Computed values

## KMgBi [P4/nmm]
PBEsol+D3(BJ) results
volume: 30.7 Å³ per atom

## orthorhombic AsTaF₈ [Cmmm, orthorhombic]
PBE results
remark: doubtful
hole mass (harmonic mean over directions): 2.995 m_e

## LiF (lithium fluoride)
HSE06 results
theoretical band gap: 12.18 eV
experimental value: band gap = 13.6 eV (direct, at zone centre)

## TaRuCoNi [F-43m]
PET-OMat-S (machine-learned potential) results
volume: 13.6 Å³ per atom

## tetragonal Pb₂TiSnO₆ [P4/mmm, tetragonal]
SevenNet-l3i5 (machine-learned potential) results
remark: without LO-TO splitting
highest zone-center phonon frequency: 702 cm⁻¹

## Co3Sn2 [R-3m]
PBEsol results
density of states within about 0.2 eV of the Fermi level: 1.204 states/eV per atom
spin polarisation near the Fermi level: -50.65 %
largest spin moment on one atom: 0.451 μB

## monoclinic Ag₃SnP₇ [P2₁/m, monoclinic], +3% isotropic strain within the (001) plane
GLLB-SC results
hole mass (harmonic mean over directions): 0.890 m_e

## rhombohedral Ti₃TaCo₁₂ [R3̄m, rhombohedral], -1.2% isotropic strain within the (0001) plane
PBE results
density of states within about 0.4 eV of the Fermi level: 1.141 states/eV per atom

## rhombohedral Re₄Ni₈Ga₃Ge [R3̄m, rhombohedral]
PBE results
volume: 12.8 Å³ per atom

## trigonal In₄Ga₄SSe₇ [P3m1, trigonal]
PBE+D3(BJ) results
volume: 26.6 Å³ per atom

## rhombohedral ScSb₃Se₄Te₂ [R3m, rhombohedral], +0.5% isotropic strain within the (0001) plane
PBE+D3(BJ) results
lattice constant a: 4.067 Å
lattice constant c: 57.34 Å
density: 5.952 g/cm³
mean distance to the nearest neighbour: 2.857 Å
shortest distance from Sb to its first shell of neighbours: 2.791 Å
longest distance from Sb to its first shell of neighbours: 3.051 Å

## trigonal Se [P3221], -0.75% uniaxial strain along [11-20]
r2SCAN+rVV10 results
remark: doubtful: it relaxed to a cell whose proportions differ from the given one's by over 8%
mean electron effective mass: 0.20 electron masses